Calculated properties

trigonal RhSc$_{3}$FeAg$_{3}$O$_{9}$ (space group P3m1, no. 156) by r2SCAN+U, by a search for non-collinear orders -> M$_{tot}$ (noncollinear) 0.00 μB per formula unit
rhombohedral CsFeC$_{2}$O$_{6}$ (space group R$\bar{3}$, no. 148) by r2SCAN, by a search for non-collinear orders -> M$_{tot}$ (noncollinear) 0.00 μB per formula unit